Computed values

According to r²SCAN, In substituting for Ag in Sr3CaAg4 (space group P4/mmm) (1 in 16) has a substitution energy of -0.6 eV.